We ran PET-OMAD-S (machine-learned potential) on ordered Ge0.25Si0.75O2 [P3] (-0.5% biaxial strain in the (0001) plane) and found that its volume per atom is 16.2 Å³ per atom.